Relaxed structures from a DFT study of SiH3SiH2SiH2 adsorbed on Ni/Si-terminated NiSi(010) (axes b < a < c)

They can include metastable forms and reference structures, such as a clean host or a free molecule. Learned potentials proposed many of the starting structures, and made any amorphous part.

A slab (H7Ni40Si43), relaxed in rev-vdW-DF2 with the first 32 atoms held:
90
Lattice="11.2008 0 0 -5.6004 10.3126 0 0 0 25" pbc="T T F"
Ni 1.742 0.04 6
Ni 7.342 0.04 6
Si -0.473 0.931 6
Si 5.128 0.931 6
Ni 1.058 2.618 6
Ni 6.659 2.618 6
Si 3.273 3.509 6
Si 8.873 3.509 6
Ni 1.742 5.196 6
Ni 7.343 5.196 6
Si -0.473 6.087 6
Si 5.128 6.087 6
Ni 1.058 7.774 6
Ni 6.659 7.774 6
Si -2.328 8.666 6
Si 3.273 8.666 6
Si 2.328 1.647 7.682
Si 7.928 1.647 7.682
Ni -1.058 2.538 7.682
Ni 4.542 2.538 7.682
Si 0.473 4.225 7.682
Si 6.073 4.225 7.682
Ni -1.742 5.117 7.682
Ni 3.858 5.117 7.682
Si -3.273 6.803 7.682
Si 2.328 6.803 7.682
Ni -1.058 7.695 7.682
Ni 4.542 7.695 7.682
Si 0.473 9.382 7.682
Si 6.073 9.382 7.682
Ni -1.742 10.273 7.682
Ni 3.858 10.273 7.682
Ni 1.748 0.057 9.336
Ni 7.337 0.072 9.345
Si 5.143 0.963 9.346
Ni 1.744 5.193 9.348
Si 5.164 6.044 9.344
Si -0.474 6.11 9.346
Ni 6.663 7.777 9.349
Si -2.352 8.66 9.331
Si 3.238 8.711 9.309
Si -0.465 0.936 9.353
Ni 1.079 2.628 9.393
Ni 6.66 2.638 9.368
Si 3.291 3.508 9.361
Si 8.852 3.508 9.352
Ni 7.345 5.198 9.36
Ni 1.052 7.805 9.366
Ni 4.56 7.717 10.866
Ni -1.081 2.526 11.008
Si 0.419 4.248 11.011
Ni 3.892 5.09 11.047
Ni -1.776 5.159 11.024
Si 2.377 6.78 10.976
Ni -1.1 7.718 11.021
Si 6.097 9.394 11.016
Ni -1.734 10.272 10.963
Si 7.906 1.599 11.088
Si 2.379 1.659 11.059
Ni 4.563 2.54 11.096
Si 6.106 4.192 11.118
Si -3.329 6.775 11.087
Si 0.47 9.408 11.057
Ni 3.882 10.265 11.063
Ni 1.051 2.691 12.507
Ni 1.699 5.265 12.521
Ni 1.096 7.78 12.497
Ni 1.773 0.088 12.582
Si -0.348 0.92 12.645
Si 5.151 0.865 12.65
Si 8.847 3.537 12.589
Si 5.065 6.213 12.633
Ni 6.628 7.843 12.587
Si 3.259 8.544 12.615
Si 3.192 3.549 12.747
Si -0.422 6.112 12.652
Si -2.398 8.655 12.68
Ni 7.264 5.194 12.798
Ni 1.73 10.309 12.764
Ni 6.755 2.546 12.866
H 2.095 10.091 14.326
H 7.17 5.42 14.44
Si 7.452 1.36 14.703
Si 6.45 3.958 14.654
Si 4.113 3.784 14.911
H 8.803 1.698 15.259
H 3.952 2.513 15.698
H 3.414 4.883 15.654
H 6.514 1.135 15.845
H 7.161 3.696 15.956
